Mo$_{3}$TeS$_{8}$ (space group R$\bar{3}$m, rhombohedral); r2SCAN+rVV10 (remark: doubtful: the cell and its end members may not have kept one structure); energy of mixing from TeS2 and MoS2 in the R-3m structure: 115.4 meV/atom